WSi2, step along [3-31] on the (110) surface, C11b structure, unreconstructed, one layer high; LDA on rescaled PBEsol geometries (remark: the same calculation in r2SCAN+rVV10 missed its lab check); step formation energy β per unit length extrapolated to infinite terrace width from 3.4–10.2 Å wide terraces 135.5 meV/Å